Computed values

HSE06@PBE run on Zn3SSeTe [P3m1], -0.75% biaxial strain in the (0001) plane finished: theoretical energy gap = 1.08 eV
GW (G₀W₀@PBE) run on RbAu3Se2 [P-3m1, No. 164], uniaxial [0001] strain of +0.75% finished: theoretical energy gap = 2.34 eV